First-principles data

Compound  Space group  Theory  Result
BiCdSe2I  C2/m  r2SCAN+rVV10  B/G 2.04; longitudinal sound velocity 2.98 km/s; shear sound velocity 1.62 km/s; mean sound velocity v_m 1.81 km/s; T_Debye 175 K; κ_L,min 0.37 W m⁻¹ K⁻¹
Pd3Pt4Cu  C2/m  r2SCAN  volume-normalised absorption cross-section of a small spherical particle in water over 400–700 nm 13 μm²/μm³; volume-normalised absorption cross-section of a small spherical particle in water over 700–1350 nm 2.3 μm²/μm³